Within PBE0-D3(BJ)//ωB97X-D3(BJ), the gas-phase dissociative ionization e⁻ + SiI(NMe2)2 → SiI(NMe2)⁺ + NMe2 + 2 e⁻ (remark: not checked against measurements) is found to have a thermochemical threshold E<sub>th</sub>(0 K) of 10.15 eV.

Pd on Si's site in diamond cubic Si in Fd-3m (charge -1, spin 1/2, about C1 symmetry, nucleus: Si with 3 Si at 2.34 to 2.38 Å and 1 Pd at 2.36 Å, 2.36 Å from the atom with the most spin) was studied in PBEsol on HSE06 geometries (remark: not the lowest state that a search found; the ground state is unsure), where its Voronoi spin population of the atom equals 0.106 electrons.